Task: estimate the r2SCAN meta-GGA result for orthorhombic NiNb4C2 in Cmcm, orthorhombic.
Answer: DOS at E_F 0.59 per eV per atom

Q: What does r2SCAN meta-GGA give for orthorhombic CuSe?
A: The DOS at E_F is 0.30 per eV per atom.

Q: What does r2SCAN meta-GGA give for Ca3RhIn in Fmmm?
A: The DOS at E_F is 0.59 per eV per atom.

Q: What does r2SCAN meta-GGA give for BaPd3P2 in C2/m?
A: The DOS at E_F is 0.42 per eV per atom.

Q: What does r2SCAN meta-GGA give for Ti3Rh12Sn in P4/mmm?
A: The DOS at E_F is 0.84 per eV per atom.

Task: estimate the r2SCAN meta-GGA result for cubic SnPdCoSc in F-43m, cubic.
Answer: DOS at E_F 0.39 per eV per atom

Q: What does r2SCAN meta-GGA give for tetragonal WTa in P4/nmm, tetragonal?
A: The DOS at E_F is 0.60 per eV per atom.

Task: estimate the r2SCAN meta-GGA result for La12Ni6P in Im-3.
Answer: DOS at E_F 1.14 per eV per atom